First-principles data

HSE06 hybrid DFT predicts that Ca on Hf's site next to S on O's site in monoclinic HfO2 (P21/c) has a metastable charge-state transition level (3+/2+) referenced to the VBM of 0.93 eV, a metastable charge-state transition level (3+/2+) under the CBM of 4.76 eV, a metastable charge-state transition level (2+/+) referenced to the VBM of 2.36 eV, a metastable charge-state transition level (2+/+) under the CBM of 3.33 eV, a metastable charge-state transition level (+/0) referenced to the VBM of 1.54 eV and a metastable charge-state transition level (+/0) under the CBM of 4.15 eV.